Ga impurity in ZrSi₂ (zirconium disilicide) (Cmcm, no. 63) (element-rich limits at μi = μi(pure element) or where a vacancy formation energy reaches zero, other compounds neglected) was studied in optB86b-vdW on r2SCAN geometries (remark: not checked against measurements), where its Zr-rich equilibrium activation enthalpy of interstitial diffusion, with its most stable site as the zero of energy equals 4.97 eV and its Si-rich equilibrium activation enthalpy of interstitial diffusion, with its most stable site as the zero of energy equals 3.96 eV.
Within optB86b-vdW on r2SCAN geometries, Rh impurity in ZrC (zirconium monocarbide) (Fm3̄m, no. 225) (element-rich limits at μi = μi(pure element) or where a vacancy formation energy reaches zero, other compounds neglected) (remark: not checked against measurements) is found to have a Zr-rich equilibrium activation enthalpy of interstitial diffusion, with its most stable site as the zero of energy of 4.64 eV and a C-rich equilibrium activation enthalpy of interstitial diffusion, with its most stable site as the zero of energy of 5.32 eV.
Within optB86b-vdW on r2SCAN geometries, W impurity in HfC (hafnium monocarbide) (Fm3̄m, no. 225) (element-rich limits at μi = μi(pure element) or where a vacancy formation energy reaches zero, other compounds neglected) (remark: not checked against measurements) is found to have a Hf-rich equilibrium activation enthalpy of interstitial diffusion, with its most stable site as the zero of energy of 9.94 eV and a C-rich equilibrium activation enthalpy of interstitial diffusion, with its most stable site as the zero of energy of 11.36 eV.
Li impurity in Hf (hafnium) (P6₃/mmc, no. 194) was studied in PBEsol on r2SCAN geometries (remark: the same calculation in r2SCAN missed its lab check), where its equilibrium interstitial diffusion activation energy Q, measured from its lowest-energy site equals 2.30 eV.
Within r2SCAN, dissolved Mn in Ni3Si (Pm-3m) (rich limits set by the pure elements or spontaneous vacancies, ignoring other compounds) (remark: not checked against measurements) is found to have a Ni-rich equilibrium activation enthalpy of interstitial diffusion, with its most stable site as the zero of energy of 5.11 eV and a Si-rich equilibrium activation enthalpy of interstitial diffusion, with its most stable site as the zero of energy of 5.25 eV.
Within PBEsol on r2SCAN geometries, In impurity in NiSi₂ (nickel disilicide) (Fm3̄m, no. 225) (element-rich limits at μi = μi(pure element) or where a vacancy formation energy reaches zero, other compounds neglected) (remark: not checked against measurements) is found to have a Ni-rich equilibrium activation enthalpy of interstitial diffusion, with its most stable site as the zero of energy of 6.50 eV and a Si-rich equilibrium activation enthalpy of interstitial diffusion, with its most stable site as the zero of energy of 5.82 eV.
Fe impurity in Pd₂Si (palladium silicide) (P6̄2m, no. 189) (element-rich limits at μi = μi(pure element) or where a vacancy formation energy reaches zero, other compounds neglected) was studied in RPBE on r2SCAN geometries (remark: not checked against measurements; this route is in doubt), where its Pd-rich equilibrium activation enthalpy of interstitial diffusion, with its most stable site as the zero of energy equals 2.68 eV and its Si-rich equilibrium activation enthalpy of interstitial diffusion, with its most stable site as the zero of energy equals 2.41 eV.
Within PBEsol on r2SCAN geometries, Fe impurity in Ta₄N₅ (I4/m, no. 87) (element-rich limits at μi = μi(pure element) or where a vacancy formation energy reaches zero, other compounds neglected) (remark: not checked against measurements; this route is in doubt) is found to have a Ta-rich equilibrium activation enthalpy of interstitial diffusion, with its most stable site as the zero of energy of 5.55 eV and a N-rich equilibrium activation enthalpy of interstitial diffusion, with its most stable site as the zero of energy of 6.37 eV.